Simulation summary

DFT-PBEsol gives ZnCd3C4N8 (space group R-3m, no. 166) a m_h* (harmonic average over directions) of 0.702 m_0, a VRH shear modulus G of 25.67 GPa, a Hill Young's modulus E_H of 71.11 GPa, an elastic stiffness coefficient c11 of 128.0 GPa, an elastic stiffness coefficient c12 of 63.39 GPa and an elastic stiffness coefficient c13 of 81.74 GPa.

PET-OMAD-S+D3(BJ) (machine-learned potential) gives CuHg2GaTe3S (space group Cm, no. 8) (+3.6% biaxial strain in the (001) plane) (remark: without LO-TO splitting) a highest optical phonon frequency at Γ of 295 1/cm.